At the PBEsol level, the (010) surface of TiTaMo3 (Fmm2) (6.8 Å film) shows a surface energy of 2.8 J/m².
At the HSE06 level, Lu substituting for Ta in Ta2Si (I4/mcm) (1 in 16) shows a substitution energy of 0.9 eV.